Computed values

The band of the umbrella of CH3 bonded to Si (2 modes per cell) at the reacting site after the step O-H* + SiMe3(NEt2) → O-SiMe2(NEt2)* + CH4 on amorphous SiO2 with 4.1 OH per nm² (1.5 nm² cell) was studied in r2SCAN+rVV10 (remark: such values missed their lab check in r2SCAN+rVV10; one small patch, and a learned potential made the glass; the product may have lower forms), where its harmonic vibrational frequency (intensity-weighted average) equals 1276 cm^-1 and its harmonic wavenumber after deuteration (H → D) equals 1013 cm^-1.

Within PBEsol, the band of the bend of SiH bonded to three Si (2 modes per cell) at the reacting site before the step Cl* + H* → HCl(g) (at the two atoms of one dimer (Si-Cl and Si-H)) on otherwise clean Si0.75Ge0.25(001)-2×1 (2.4 nm² supercell) is found to have a harmonic vibrational frequency (intensity-weighted average) of 588 cm^-1.

Within PBEsol, the band of the S-H stretch of weakly hydrogen-bonded SH bonded to Ge (2 modes per cell) at the reacting site before the step S-H* + MoO2Cl2 → S-MoO2Cl* + HCl on Ge(100)-(2×1), with one SH and one H on each dimer, and every SH on the same side of the row (1.3 nm² cell) is found to have a harmonic vibrational frequency (intensity-weighted average) of 2480 cm^-1.

Within r2SCAN+rVV10, the band of the bend of OH bonded to Ga (the higher in wavenumber of 2 such; one mode per cell) at the reacting site after the step O-H* + O-AlMe2* → (O)2AlMe* + CH4 (earlier: AlMe3 monomer binds at O-H and loses Me as CH4) on amorphous InGaZnO₄ surface with 6.9 OH groups per nm² (1.2 nm² supercell) (remark: such values missed their lab check in r2SCAN+rVV10; one small patch, and a learned potential made the glass; noisy force constants; the product may have lower forms) is found to have a harmonic normal-mode frequency of 979 cm^-1 and a harmonic wavenumber after deuteration (H → D) of 729 cm^-1.

Na_Zn-Al_Zn in B4 ZnO (charge 0, C1 symmetry, local vibrational mode: the 2nd highest of 7, mainly a stretch of O-Al) was studied in r²SCAN (remark: its lab check passed, but had no case like this), where its mode frequency (harmonic) equals 692 cm^-1 and its ω_harm (¹⁶O→¹⁸O, one O at 1.79 Å from defect Al) equals 683 cm^-1.

Within r2SCAN+rVV10, the band of the Si-O stretch of O bonded to Hf and Si (mixed with the Hf-O stretch of O bonded to Hf and Si; one mode per cell) at the reacting site after the step O-H* + HfCl4 → O-HfCl3* + HCl on (0001) surface of β-Si₃N₄ bearing 6.0 OH and 6.0 NH per square nanometer (1.5 nm² supercell) (remark: such values missed their lab check in r2SCAN+rVV10; the product may have lower forms) is found to have a harmonic normal-mode frequency of 1017 cm^-1 and a harmonic wavenumber after deuteration (H → D) of 1014 cm^-1.

Within HSE06 at r2SCAN's lattice, B on Ga's site next to O on N's site in wurtzite GaN [P63mc] (charge +1, Cs symmetry, local vibrational mode: the highest of 10) is found to have a mode frequency (harmonic) of 951 cm^-1.

Cl_C-B_C in 4H-SiC (4H polytype, charge -1, C1 symmetry, local vibrational mode: the only one, mainly a stretch of Si-B) was studied in r²SCAN (remark: may lie within the host's longitudinal optical band), where its mode frequency (harmonic) equals 976 cm^-1, its mode wavenumber in the harmonic approximation (defect B as B-10 rather than B-11) equals 1008 cm^-1 and its harmonic wavenumber for ²⁸Si → ³⁰Si substitution at a site 1.85 Å from the B atom of the defect equals 972 cm^-1.

Within rev-vdW-DF2, the band of the rock of CH3 bonded to In (the 3rd highest in wavenumber of 3 such; 2 modes per cell) at the reacting site after the step InMe3 → InMe2* + Me* on Rh(111) with no preadsorbed species (1.0 nm² supercell) (remark: such values missed their lab check in r2SCAN+rVV10; the product may have lower forms) is found to have a harmonic vibrational frequency (intensity-weighted average) of 618 cm^-1.

The band of the rock of CH3 bonded to C (mixed with the wag of CH2 bonded to C and Zn; the 2nd highest in wavenumber of 4 such; 2 modes per cell) at the reacting site after the step ZnEt2 → ZnEt* + Et* on Ru(0001) covered by a quarter monolayer of hcp-hollow O in a (2×2) structure (1.0 nm² supercell) was studied in PBEsol (remark: such values missed their lab check in r2SCAN+rVV10; the product may have lower forms), where its harmonic vibrational frequency (intensity-weighted average) equals 1108 cm^-1.

Within r²SCAN, O on P's site next to Si on In's site in zinc-blende InP [F-43m] (charge 0, Cs symmetry, local vibrational mode: the 4th highest of 8) (remark: may lie within the host's longitudinal optical band) is found to have a mode frequency (harmonic) of 358 cm^-1, a harmonic wavenumber after ¹⁶O → ¹⁸O isotopic substitution of the defect's oxygen of 356 cm^-1 and a harmonic LVM frequency ω with ³⁰Si instead of ²⁸Si as the defect Si atom of 355 cm^-1.

Within PBEsol at r2SCAN's lattice, Nb_Zr-C_O in m-ZrO₂ (charge +3, at a 3-fold site of O, C1 symmetry, local vibrational mode: the only one) (remark: its lab check passed, but had no case like this) is found to have a mode frequency (harmonic) of 911 cm^-1.

The band of the C-C stretch of CH bonded to two C (mixed with the bend of CH bonded to two C; the highest in wavenumber of 3 such; one mode per cell) at the reacting site after the step Si-H* + CoCp2 → Si-C5H5* + CoH(C5H5) on Si(100)-(2×1) with the dangling bond of each dimer atom saturated by H (1.2 nm² supercell) was studied in PBEsol (remark: the product may have lower forms), where its harmonic normal-mode frequency equals 1541 cm^-1.

Within rev-vdW-DF2, the band of the antisymmetric C-H stretch of CH3 bonded to Al (10 modes per cell) at the reacting site after the step O-SiMe3* + Al2Me6 → O-Al2Me5* + SiMe4 (earlier: SiMe3(NMe2) binds at O-H and loses NMe2 as HNMe2) on hydroxylated α-Al2O3(0001), with 15.3 bridging OH per nm² (1.4 nm² cell) (remark: such values missed their lab check in r2SCAN+rVV10; the product may have lower forms) is found to have a harmonic vibrational frequency (intensity-weighted average) of 2978 cm^-1.

Within PBEsol, the band of the symmetric Hf-O stretch of OH bonded to two Hf (mixed with the Hf-O stretch of OH bonded to Hf; one mode per cell) at the reacting site before the step O-H* + MoO2Cl2 → O-MoO2Cl* + HCl on amorphous HfO2 with 6.7 OH per nm² (1.2 nm² cell) (remark: such values missed their lab check in r2SCAN+rVV10; one small patch, and a learned potential made the glass; less sure, as it couples to atoms that were held) is found to have a harmonic normal-mode frequency of 512 cm^-1.

Within HSE06 at r2SCAN's lattice, Hᵢ-Hᵢ in cubic ZnSe (charge 0, D2d symmetry, local vibrational mode: the 2nd highest of 3, mainly a rattling of the whole H2 molecule, 2-fold degenerate) is found to have a harmonic mode frequency ω (64-site supercell, Brillouin zone sampled at one point) of 690 cm^-1.

Within RPBE, O_Se-Cl_Se in 2H-WSe₂ (2H polytype, at the measured lattice, charge 0, Cs symmetry, local vibrational mode: the highest of 4, mainly a stretch of W-O) is found to have a harmonic mode frequency ω (72-site supercell, Brillouin zone sampled at one point) of 489 cm^-1.

Within RPBE at r2SCAN's lattice, Ti_In-Si_In in cubic In₂O₃ (charge +2, C1 symmetry, local vibrational mode: the highest of 5 found about its light atoms, mainly a stretch of O-Si) (remark: its lab check passed, but had no case like this) is found to have a mode frequency (harmonic) of 772 cm^-1.

Within r2SCAN+rVV10, the band of the scissor of SH2 bonded to Zn (3 modes per cell) at the reacting site after the step S-H* + MoO2Cl2 → S-MoO2Cl* + HCl on zincblende ZnS(110) surface with one H₂S adsorbed per surface Zn atom and 1/3 of the molecules dissociated to SH + H (1.2 nm² supercell) (remark: the product may have lower forms) is found to have a harmonic vibrational frequency (intensity-weighted average) of 1156 cm^-1 and a harmonic wavenumber after deuteration (H → D) of 829 cm^-1.

Within HSE06 at r2SCAN's lattice, As on Te's site next to P on Te's site in zinc-blende CdTe [F-43m] (charge +2, C1 symmetry, local vibrational mode: the 3rd highest of 5 found about its light atoms) (remark: the defect has a further local mode, which wasn't calculated) is found to have a harmonic mode frequency ω (64-site supercell, Brillouin zone sampled at one point) of 284 cm^-1.

The band of the Si-O stretch of OH bonded to Si (mixed with the bend of OH bonded to Si; motion of the slab's own bonds; the lower in wavenumber of 2 such; 2 modes per cell) at the reacting site before the step O-H* + Hf(NMe2)4 → O-Hf(NMe2)3* + HNMe2 on Si0.5Ge0.5(100), with OH on each dimer's Si and H on its Ge, on alternate sides of the row (1.2 nm² cell) was studied in rev-vdW-DF2 (remark: one random arrangement of the alloy), where its harmonic vibrational frequency (intensity-weighted average) equals 771 cm^-1.

Within r2SCAN+rVV10, the band of the symmetric Ir-N stretch of N bonded to two C and two Ir (mixed with the torsion of CH3 bonded to N; motion of the slab's own bonds; one mode per cell) at the reacting site after the step SiMe3* → SiMe2* + Me* (earlier: SiMe3(NMe2) dissociates at its bond to NMe2) on Ir(111) with no preadsorbed species (1.0 nm² supercell) (remark: such values missed their lab check in r2SCAN+rVV10; the product may have lower forms) is found to have a harmonic normal-mode frequency of 313 cm^-1 and a harmonic wavenumber after deuteration (H → D) of 285 cm^-1.